Within LDA, the (001) surface plane of orthorhombic Ti2TaSi6 in C222 (19.6 Å film) is found to have a computed bandgap energy of 0.00 eV.
Within PBEsol, Zr2MoO6 in C2/m is found to have a computed bandgap energy of 0.00 eV.
Within HSE06, tetragonal Ca2AsH in P4/nmm is found to have a computed bandgap energy of 1.47 eV.
Within HSE06, tetragonal MgAgCu in P4/nmm is found to have a computed bandgap energy of 0.00 eV.
The (110) surface plane of cubic Ra2CaSeO6 in Fm-3m (11.7 Å film) was studied in HSE06, where its computed bandgap energy equals 3.09 eV.
Within HSE06, the (110) surface plane of tetragonal Y2IrIn in P4/mmm (7.3 Å film) is found to have a computed bandgap energy of 0.00 eV.
Within HSE03, the (0001) surface of MgCoO3 in R-3 (18.0 Å film) is found to have a computed bandgap energy of 1.13 eV.
Within GAM, the (0001) surface plane of rhombohedral Mg4Pt3 in R-3m (7.1 Å film) is found to have a computed bandgap energy of 0.00 eV.
The (110) surface plane of tetragonal Sc5RhAu4 in P4/mmm (4.7 Å film) was studied in HSE12s, where its computed bandgap energy equals 0.00 eV.
Within HSE03, monoclinic Cr2AgS4 in C2/m is found to have a computed bandgap energy of 0.00 eV.
Within HSE06+D3, monoclinic LiH3O2 in C2/m is found to have a computed bandgap energy of 6.85 eV.
A (100) surface slab of Sc2Se (about 7 Å thick, with In for the outermost Sc) was studied in HSEsol, where its computed bandgap energy equals 0.00 eV.
The (001) surface of Tl2TeCl2Br4 in C2/m (12.1 Å film) was studied in r2SCAN+rVV10, where its computed bandgap energy equals 2.33 eV.
tetragonal Pb5SSe2Te2 in I4mm was studied in HISS, where its computed bandgap energy equals 0.99 eV.
Within LDA, the (11-20) surface of Sc2InSe in R-3m (3.6 Å film) is found to have a computed bandgap energy of 0.00 eV.
Within HSE06, the (100) surface plane of orthorhombic IrSbS in Pca2_1 (6.0 Å film) is found to have a computed bandgap energy of 0.88 eV.
Within r²SCAN, the (110) surface plane of tetragonal Mg3HfNi4 in P4/mmm (8.7 Å film) is found to have a computed bandgap energy of 0.00 eV.
Within PBEsol, tetragonal magnesium selenate (MgSeO4) in I-4 is found to have a computed bandgap energy of 4.16 eV.
Ca3Pd2Ga3Ge in P-62m was studied in HSE06, where its computed bandgap energy equals 0.00 eV.
Within HSE06, the (110) surface plane of tetragonal Fe4CoPt2Ni in P4mm (3.8 Å film) is found to have a computed bandgap energy of 0.00 eV.
The (010) surface plane of orthorhombic CuSbS in Pnma (5.9 Å film) was studied in HSE06, where its computed bandgap energy equals 1.18 eV.
Within SOGGA, rhombohedral Sn3BiTe4 in R-3m is found to have a computed bandgap energy of 0.00 eV.
The (100) surface plane of orthorhombic Cd2ZnSeTe2 in Cmc2_1 (13.2 Å film) was studied in LDA, where its computed bandgap energy equals 1.27 eV.
A (100) surface slab of Fe2CoPdNi2 (about 11 Å thick (on the ordered crystal's own axes)) was studied in PBEsol, where its computed bandgap energy equals 0.00 eV.